First-principles data

Co2Fe3Ni (P4/mmm, no. 123) / MACE-MPA-0 (machine-learned potential) / elastic tensor component C44 132.3 GPa / VRH Poisson's ratio 0.316 / vL (polycrystal) 6.043 km s⁻¹ / shear sound speed (polycrystalline) 3.133 km s⁻¹ / Debye temperature ΘD from the average sound velocity 459.7 K